DFT results

compound & symmetry & system & theory & volume [Å³ per atom] \\
\hline
SrCaAuSb & F-43m & -0.75% uniaxial strain along [100] & PET-OMAD-S (machine-learned potential) & 27.1 \\